formula & symmetry & theory & E$_{form}$ [eV atom⁻¹] & experiment \\
\hline
Al$_3$Cu$_7$Y$_2$ & P2/m & DFT-r2SCAN & -0.39 & - \\
Y$_3$N$_2$S & P6$_3$/mmc & DFT-r2SCAN & -2.06 & - \\
Ag$_2$SO$_4$ & Fd-3m & DFT-r2SCAN & -0.94 & Ag2SO4 (II, Fddd): formation enthalpy -170.5 kcal/mol, or -1.0562 eV/atom (298 K) \\
In$_3$Pd$_2$CoMg$_3$ & P-62m & DFT-r2SCAN & -0.34 & - \\